{"compound": "HfWV₂O₈", "space_group": "No. 35", "method": "PET-OMat-S (machine-learned potential)", "minimum optical phonon frequency ω_min at the Γ point (imaginary modes negative) [cm-1]": 117.1}
{"compound": "ordered TiSi₀.₅Ge₀.₅", "space_group": "No. 47", "method": "PBE", "atomic volume [Å3/atom]": 15.4}
{"compound": "LiHgP", "space_group": "No. 216", "system": "+3% isotropic strain within the (111) plane", "method": "LDA", "atomic volume [Å3/atom]": 18.9}
{"compound": "SnHfO₄", "space_group": "No. 88", "method": "PBE", "remark": "doubtful", "harmonic average of the effective mass of holes over crystal directions [m_e]": 2.084}
{"compound": "MnHI", "space_group": "No. 194", "method": "SevenNet-0 (machine-learned potential)", "Voigt–Reuss–Hill shear modulus [GPa]": 12.26, "E_VRH [GPa]": 31.45, "c11 [GPa]": 39.31, "c12 [GPa]": 20.95, "c13 [GPa]": -0.79, "c33 [GPa]": 107.6}
{"compound": "Al₃NPAs", "space_group": "No. 156", "system": "uniaxially strained by +1.2% along [0001]", "method": "LDA", "energy relative to the unstrained structure [meV/atom]": 1.366, "applied uniaxial stress (σ > 0 for tension) [GPa]": 1.960}
{"compound": "GeHf₂O₆", "space_group": "No. 21", "method": "SevenNet-0 (machine-learned potential)", "atomic volume [Å3/atom]": 22.3}
{"compound": "sinoite (Si₂N₂O)", "system": "+1% isotropic strain within the (100) plane", "method": "PBEsol", "energy relative to the unstrained structure [meV/atom]": 1.931, "average in-plane stress (tensile positive) [GPa]": 2.810}
{"compound": "rhombohedral AgBiSe₂", "space_group": "No. 166", "method": "r2SCAN+rVV10", "remark": "doubtful: it includes the strain energy of another functional's geometry", "formation energy from the elements [eV atom⁻¹]": -0.33, "experiment": "AgBiSe2 (P-3m1): formation enthalpy -94.1 kJ/mol (298 K, EMF)"}
{"compound": "SnWO₅", "space_group": "No. 6", "system": "sheared by +1.5% between the [001] and [010] axes", "method": "PBEsol", "remark": "doubtful: the cells may differ in a second way, such as a distortion that only some of them made, so their differences needn't come from the stated change", "average nearest-neighbor distance ⟨dNN⟩ [Å]": 1.887}
{"compound": "Sn2GeSi5", "space_group": "R3m", "system": "+2% biaxial strain in the (100) plane", "method": "PBEsol", "atomic volume [Å3/atom]": 24.4}
{"compound": "PbSn", "space_group": "No. 119", "method": "PBE+SOC", "electronic DOS in a window of about ±0.2 eV centered on the Fermi energy [states/eV per atom]": 0.578, "average vF [10⁵ m/s]": 10.51}
{"compound": "PbHfO₂S", "space_group": "No. 25", "system": "at 8 gigapascals", "method": "MACE-MPA-0 (machine-learned potential)", "atomic volume [Å3/atom]": 16.7}
{"compound": "CaMnTe₂", "space_group": "No. 12", "method": "HSE03", "maximum local spin moment [μB]": 4.483}
{"compound": "NiAs-type MgTe", "space_group": "No. 194", "system": "(10-10) biaxial strain, ε∥ = +2%, ε⊥ = 0", "method": "PBEsol", "minimum optical phonon frequency ω_min at the Γ point (imaginary modes negative) [cm-1]": 86.27, "mean electronic dielectric constant ε∞": 9.091, "long-wavelength index of refraction (isotropic average)": 3.015}
{"compound": "MnFeIn₄O₈", "space_group": "No. 216", "system": "(001) biaxial strain, ε∥ = +2%, ε⊥ = 0", "method": "PW91", "remark": "not the ground state", "maximum local spin moment [μB]": 4.602}
{"compound": "MoSn₂", "space_group": "No. 180", "method": "PBE", "calculated density [g/cm³]": 9.270, "average nearest-neighbor distance ⟨dNN⟩ [Å]": 2.916, "a [Å]": 5.254, "c-axis lattice parameter [Å]": 7.493, "avg. NN distance at the Sn site (10 neighbors) [Å]": 2.990}
{"compound": "CoNiAs2", "space_group": "P-3m1", "system": "-2.4% uniaxial strain along [11-20]", "method": "PBE", "a [Å]": 3.619, "c-axis lattice parameter [Å]": 5.042, "calculated density [g/cm³]": 7.912, "average nearest-neighbor distance ⟨dNN⟩ [Å]": 2.409, "shortest Ni–neighbor distance in the first coordination shell [Å]": 2.446, "longest Ni bond length in the first coordination shell [Å]": 2.521}
{"compound": "SnBiSbSe₄", "system": "sheet", "method": "PBE", "remark": "doubtful", "ionization potential (IP) [eV]": 5.52}
{"compound": "LuCuNBr", "space_group": "No. 156", "method": "revPBE", "theoretical minimum direct energy gap [eV]": 1.968}
{"compound": "GaSb", "space_group": "No. 129", "method": "LDA", "remark": "doubtful", "electronic DOS in a window of about ±0.2 eV centered on the Fermi energy [states/eV per atom]": 0.493, "average vF [10⁵ m/s]": 8.568}
{"compound": "GdLaPt₄", "space_group": "No. 216", "method": "r²SCAN", "net magnetic moment μ [Bohr magnetons per atom]": 1.18}
{"compound": "Li₂Ag₄O₃", "space_group": "No. 164", "system": "at 6 gigapascals", "method": "PBEsol", "electronic DOS in a window of about ±0.2 eV centered on the Fermi energy [states/eV per atom]": 0.453}
{"compound": "In3ScO6", "space_group": "R3", "system": "+4.5% shear strain between [1-100] and [11-20]", "method": "PBE", "theoretical band gap Eg [eV]": 2.00}